DFT results

r2SCAN run on amorphous indium-gallium oxide (3:1 In:Ga), O atom (bonded to 4 In; to 3 In without the defect; 2.77 Å from the defect) at an O vacancy with one H 2.3 Å away (charge -1; as H on metal; the missing O was bonded to 3 In; the metals nearest to the vacant site are In at 1.3 Å, In at 2.0 Å, In at 2.5 Å, In at 3.7 Å and In at 3.8 Å) (remark: not checked against measurements; a learned potential made the glass; the structure isn't a minimum in HSE06; it may ionize in a larger cell; metals trap two of the electrons, and in HSE06 such forms are almost never as stable as charge +1; without the cell's charged background, about 0.2 eV higher per unit of positive charge; with the core hole its sign may differ) finished: ΔEB(O 1s, initial state) with respect to the pristine-film O average = 0.32 eV, initial-state oxygen 1s core-electron binding energy minus that of the same atom without the defect = 0.36 eV
r2SCAN+rVV10 run on H-covered Rh(100) at a coverage of 3.5 H atoms/nm², starting from the clean surface, cell area 1.15 nm² (remark: its electronic state is in doubt) finished: number of broken back bonds per cell = 0